Compound; System; Theory; Remark; Result
hydroxylated α-cristobalite SiO2(101) (single silanols, 4.9 OH/nm²); "band of the Si-O stretch of O bonded to Mo and Si (mixed with the Mo-O stretch of O bonded to Mo and Si; motion of the slab's own bonds; one mode per cell) at the reacting site after the step O-H* + MoOCl4 → O-MoOCl3* + HCl, 1.6 nm² cell"; PBEsol; "such values missed their lab check in r2SCAN+rVV10; the product may have lower forms"; harmonic wavenumber 946 cm-1
Si (001) (2×1 phase, H-capped elsewhere); "band of the Ge-B stretch of BH2 bonded to Ge and Si (mixed with the Si-B stretch of BH2 bonded to Ge and Si; motion of the slab's own bonds; one mode per cell) at the reacting site after the step B2H6(g) → BH3* + BH3(g) (at the two atoms of one dimer (bare Si and bare Ge)), 2.4 nm² cell"; r²SCAN+rVV10; the product may have lower forms; "harmonic wavenumber 507 cm-1; harmonic wavenumber with D in place of H 476 cm-1"